* 1T-HfS2 [P-3m1, No. 164]: rev-vdW-DF2 harmonic mean of the directional hole effective masses 0.708 m_e
* C14H18Br2N2Pd [P-1, No. 2], under 2 GPa: rVV10 (remark: doubtful) harmonic mean of the directional hole effective masses 4.023 m_e
* YBO2Se [Cmc2_1, No. 36], under uniaxial strain of +2.4% in the [010] direction, other dimensions fixed: HSE06 (remark: doubtful) harmonic mean of the directional hole effective masses 0.692 m_e
* K2CdSiSe4 [I-42m, No. 121]: PBEsol harmonic mean of the directional hole effective masses 1.217 m_e
* GeTeF6 [R-3], at 5 GPa: r2SCAN harmonic mean of the directional hole effective masses 0.474 m_e
* Cs2HgSe2 [C2/m], -1.2% biaxial strain in the (001) plane: WC harmonic mean of the directional hole effective masses 0.742 m_e, average in-plane normal stress (+ tensile, − compressive) -0.316 GPa
* KZnSbBr2Cl4 [C2, No. 5]: PBEsol harmonic mean of the directional hole effective masses 2.744 m_e, G_Hill 5.35 GPa, Hill Young's modulus EH 14.42 GPa, isotropic Poisson ratio (VRH) 0.347, vL (polycrystal) 2.665 km/s
* KNa2VSe4 [I-42m, No. 121]: PBEsol harmonic mean of the directional hole effective masses 0.888 m_e
* PbBi2Te2Se2 [P2/m, No. 10], under uniaxial strain of -1.5% in the [100] direction: revTPSS harmonic mean of the directional hole effective masses 0.215 m_e
* Mg3Cd2HgSe6 [P3m1, No. 156]: r2SCAN harmonic mean of the directional hole effective masses 0.373 m_e
* C4H12F4O2Se2Sn2 [P-1, No. 2], under uniaxial strain of -2.4% in the [100] direction: rVV10 harmonic mean of the directional hole effective masses 2.748 m_e, strain energy per atom 0.261 meV/atom, uniaxial normal stress (compression negative) -0.304 GPa
* SnSi4C5 [R3m]: PBEsol harmonic mean of the directional hole effective masses 0.606 m_e, G_Hill 150.7 GPa, Hill Young's modulus EH 360.4 GPa, elastic constant C11 419.1 GPa, elastic constant C12 103.0 GPa